Task: estimate the HSE06 on r2SCAN geometries result for an In atom (bonded to 5 O at 2.04 to 2.38 Å) in a-InGaZnO<sub>4</sub> cooled at a rate of 270 × 10¹² K/s (melt-quench model no. 5, without defects) (remark: such values missed their lab check, which had only other elements; a learned potential made the glass).
Answer: QCC C_Q for In-115 273 MHz

Q: What does LAK on r2SCAN geometries give for an In atom (bonded to 6 O; 2.58 Å from the defect) at an O vacancy holding two H (charge +2; as one H on metal and a hydroxyl; the missing O was bonded to 1 In and 2 Ga; nearest metals Ga at 1.6 Å, Ga at 2.0 Å, In at 2.6 Å, Ga at 3.2 Å and Ga at 3.3 Å) in amorphous In-Ga-Zn oxide (In:Ga:Zn = 1:4:1) (remark: such values missed their lab check, which had only other elements; a learned potential made the glass)?
A: The QCC C_Q for In-115 is 229 MHz.

Q: What does HSE06 on r2SCAN geometries give for an In atom (bonded to 6 O; to 5 O without the defect; 2.57 Å from the defect) at interstitial H (charge +1; as a hydroxyl; nearest metals Zn at 2.3 Å, In at 2.6 Å, In at 2.6 Å, Zn at 2.6 Å and In at 3.0 Å) in amorphous phase of In-Ga-Zn-O with 4:2:3 cation stoichiometry (remark: such values missed their lab check, which had only other elements; a learned potential made the glass; the structure isn't a minimum in HSE06; includes a lasting rearrangement of the glass)?
A: The QCC C_Q for In-115 is 332 MHz.

Q: What does r2SCAN give for an In atom (bonded to 5 O and 1 H; to 6 O without the defect; 2.05 Å from the defect) at an O vacancy holding one H (charge -1; as H on metal; the missing O was bonded to 2 In and 1 Ga; nearest metals Ga at 1.6 Å, In at 1.9 Å, In at 2.3 Å, In at 3.2 Å and Zn at 3.3 Å) in amorphous In-Ga-Zn oxide (In:Ga:Zn = 1:2:1) (remark: such values missed their lab check, which had only other elements; a learned potential made the glass; metals trap two of the electrons, and in HSE06 such forms are almost never as stable as charge +1)?
A: The QCC C_Q for In-115 is -137 MHz and the asymmetry η<sub>Q</sub> of the quadrupole coupling tensor is 0.41.